Simulation summary

cubic V [Im-3m], B bound to a monovacancy, equilibrated vacancies, P_B2H6 = P_H2 = 1 bar, provided no compound phase forms by RPBE on rescaled r2SCAN geometries (remark: not checked against measurements; run without spin, though r2SCAN would give the crystal moments; beyond the dilute limit, so only a formal value) → log10 of the solubility in B atoms per host atom (100 °C) 0.8, log10 of the solubility in B atoms per host atom (400 °C) 3.1, log10 of the solubility in B atoms per host atom (800 °C) 4.3
hexagonal Hf [P63/mmc], boron interstitial defect, p(B2H6) = p(H2) = 1 bar, assuming no compound formation by DFT-r2SCAN (remark: this method missed its lab check on heats of solution; beyond the dilute limit, so only a formal value) → log10 of the solubility in B atoms per host atom (100 °C) 15.0, log10 of the solubility in B atoms per host atom (400 °C) 10.6, log10 of the solubility in B atoms per host atom (800 °C) 8.7